DFT-r2SCAN gives rhombohedral RhPuF6 (R-3) a shortest Rh–F distance of 1.99 Å and a shortest Pu–F distance of 2.28 Å.
DFT-r2SCAN gives monoclinic Eu2Pt2In (C2/c) a shortest Pt–Pt bond length of 2.66 Å, a shortest Pt–In distance of 2.76 Å and a shortest Eu–Pt distance of 3.09 Å.
DFT-r2SCAN predicts that tetragonal ordered Ni2Ge0.5Si0.5 (P4mm) has a shortest Ni–Si distance of 2.22 Å and a shortest Ni–Ge distance of 2.28 Å.
DFT-r2SCAN gives BaAuIn2Sn (I4mm) a shortest Au–Sn distance of 2.75 Å, a shortest Au–In distance of 2.80 Å and a shortest Ba–Sn distance of 3.64 Å.
DFT-r2SCAN predicts that tetragonal Co3Pt (I4/mmm) has a shortest Co–Co bond length of 2.58 Å and a shortest Co–Pt distance of 2.58 Å.
r²SCAN+U gives orthorhombic MnVO4 (Cmcm) a shortest V–O distance of 1.68 Å and a shortest Mn–O distance of 1.87 Å.
DFT-r2SCAN predicts that orthorhombic Sr5ZrTi4O15 (Cmmm) has a shortest Ti–O distance of 1.93 Å, a shortest Zr–O distance of 1.99 Å and a shortest Sr–O distance of 2.69 Å.
DFT-r2SCAN gives tetragonal CaPd7Ge2 (I4/mmm) a shortest Pd–Ge distance of 2.46 Å and a shortest Ca–Pd distance of 2.87 Å.
DFT-r2SCAN predicts that ZrTi3Ni12 (P4/mmm) has a shortest Ni–Ni bond length of 2.52 Å, a shortest Ti–Ni distance of 2.52 Å and a shortest Zr–Ni distance of 2.56 Å.
DFT-r2SCAN gives rhombohedral LaCu3S3 (R-3) a shortest Cu–S distance of 2.33 Å and a shortest La–S distance of 2.88 Å.
DFT-r2SCAN predicts that monoclinic SrAg3Au9 (C2/m) has a shortest Ag–Au distance of 2.76 Å, a shortest Au–Au bond length of 2.77 Å and a shortest Sr–Au distance of 3.29 Å.
r²SCAN+rVV10 predicts that triclinic C22H32CuF2N4O6 (P-1) has a shortest N–Cu distance of 2.01 Å.